Simulation summary

TASK gives an O vacancy near the interface of amorphous Al2O3 on amorphous InGa3Zn2O8 (4.9 Å into the amorphous InGa3Zn2O8 from interface 1) (remark: one site in one model; a metastable level in HSE06; the glass itself may hold the carrier; a lower structure may be missing; the same calculation in HSE06 missed its lab check) a Fermi level above the amorphous InGa$_{3}$Zn$_{2}$O$_{8}$ VBM at which charge states +2 and +1 have equal formation energy of 2.07 eV.